Calculated properties

r2SCAN meta-GGA predicts that perovskite lanthanum lutetium oxide has a static permittivity of 32.4. In experiments on it, the static permittivity is 22 (perovskite, single crystal).